Simulation summary

Compound	Symmetry	Functional	Result
monoclinic Li4GdBiO6	C2, monoclinic	DFT-r2SCAN	magnitude of C_Q(Bi) 32.4 MHz; max. NQR freq. (Bi) 5.02 MHz
orthorhombic CsCuScF6	Imma, orthorhombic	r²SCAN+U	magnitude of C_Q(Cu) 157 MHz; max. NQR freq. (Cu) 78.7 MHz; EFG V_zz (Sc) 2.96 ×10²¹ V/m²; electric field gradient asymmetry η at the scandium nucleus 0.45; magnitude of C_Q(Sc) 15.8 MHz; max. NQR freq. (Sc) 3.31 MHz
trigonal BaPaTaO6	P-31c, trigonal	DFT-r2SCAN	magnitude of C_Q(O) 0.571 MHz; max. NQR freq. (O) 0.154 MHz
tetragonal MgHf2Ga9	P4/mmm, tetragonal	DFT-r2SCAN	magnitude of C_Q(Hf) 48.2 MHz; max. NQR freq. (Hf) 10.3 MHz
orthorhombic K2Ga2As2O7	Imm2, orthorhombic	DFT-r2SCAN	magnitude of C_Q(As) 185 MHz; max. NQR freq. (As) 92.8 MHz
monoclinic Cs2CuPuI6	C2/m, monoclinic	r²SCAN+U	magnitude of C_Q(Cu) 35.2 MHz; max. NQR freq. (Cu) 18.0 MHz
Sr4CaMg	P4/mmm	DFT-r2SCAN	magnitude of C_Q(Mg) 0.884 MHz; max. NQR freq. (Mg) 0.265 MHz
orthorhombic Ti3BBi	Cmcm, orthorhombic	DFT-r2SCAN	magnitude of C_Q(Bi) 247 MHz; max. NQR freq. (Bi) 38.4 MHz